Calculations on an O atom (bonded to 3 Ga; 2.71 Å from the defect) at interstitial H (charge +1; as a hydroxyl; nearest metals Ga at 2.5 Å, Ga at 2.6 Å, In at 2.8 Å, Ga at 2.8 Å and In at 2.9 Å) in amorphous oxide of In and Ga in the atomic ratio 1:5 with LAK on r²SCAN geometries (remark: such values missed their lab check; a learned potential made the glass) yield a quadrupole coupling C_Q of ¹⁷O of 5.30 MHz.
Calculations on an O atom (bonded to 3 In and 1 Ga; 3.09 Å from the defect) (the lower in coupling of 2 such) at interstitial H (charge +1; as a hydroxyl; nearest metals Ga at 2.4 Å, In at 2.6 Å, Ga at 2.7 Å, Ga at 3.1 Å and Ga at 3.2 Å) in amorphous In-Ga-Zn-O (In:Ga:Zn = 3:2:1) with HSE06 on r²SCAN geometries (remark: such values missed their lab check; a learned potential made the glass; includes a lasting rearrangement of the glass) yield a quadrupole coupling C_Q of ¹⁷O of -0.76 MHz.